We ran r2SCAN on PbGeTe6 (space group P4/mmm) (+2.4% biaxial strain in the (110) plane) and found that its lattice strain perpendicular to the (110) planes is -2.744 %.

We ran PBEsol on tetragonal CeCoSb2 (space group P4/nmm) (-1.6% biaxial strain in the (110) plane) and found that its lattice strain perpendicular to the (110) planes is 0.859 %.

When tetragonal Ti4FeAu3 (space group P4/mmm) (-0.75% biaxial strain in the (110) plane) is calculated with r2SCAN, the lattice strain perpendicular to the (110) planes is 0.923 %.

When Ba2HfO4 (space group I4/mmm) (+1% biaxial strain in the (110) plane) is calculated with PBEsol, the lattice strain perpendicular to the (110) planes is -0.712 %.

We ran r2SCAN on D8m W5Si3 (-0.8% biaxial strain in the (110) plane) and found that its lattice strain perpendicular to the (110) planes is 0.575 %.

We ran r2SCAN on tetragonal Cu2SiSe4 (space group I-42m) (+2.4% biaxial strain in the (110) plane) and found that its lattice strain perpendicular to the (110) planes is -2.576 %.

We ran r2SCAN on Ca6SnSiO2 (space group P4/mmm) (-2.4% biaxial strain in the (110) plane) and found that its lattice strain perpendicular to the (110) planes is 1.157 %.

When Fe3CoPd2Ni6 (space group P4mm) (+1% biaxial strain in the (110) plane) is calculated with r2SCAN, the lattice strain perpendicular to the (110) planes is -0.639 %.

When Cu4O3 (space group I41/amd) (-1.6% biaxial strain in the (110) plane) is calculated with r2SCAN, the lattice strain perpendicular to the (110) planes is 2.872 %.

When anhydrous copper nitroprusside (FeCuC5N6O) (+0.8% biaxial strain in the (110) plane) is calculated with r2SCAN, the lattice strain perpendicular to the (110) planes is -0.232 %.

When tetragonal FeRuPt4Ni4 (space group P4mm) (-0.75% biaxial strain in the (110) plane) is calculated with PBEsol, the lattice strain perpendicular to the (110) planes is 0.790 %.

When HfZr2Ag (space group P4/mmm) (+2% biaxial strain in the (110) plane) is calculated with r2SCAN, the lattice strain perpendicular to the (110) planes is -2.389 %.

We ran HSE06 on tetragonal NaClF (space group I4/mmm) (+1.6% biaxial strain in the (110) plane) and found that its lattice strain perpendicular to the (110) planes is -1.087 %.

We ran r2SCAN on tetragonal Ni5GeSi (space group P4/mmm) (-1% biaxial strain in the (110) plane) and found that its lattice strain perpendicular to the (110) planes is 0.946 %.

When tetragonal Sr2Ca2AsBiO (space group I4mm) (-1.5% biaxial strain in the (110) plane) is calculated with r2SCAN, the lattice strain perpendicular to the (110) planes is 0.563 %.

We ran r2SCAN on Cu3AsSe4 (space group I-42m) (+1% biaxial strain in the (110) plane) and found that its lattice strain perpendicular to the (110) planes is -0.882 %.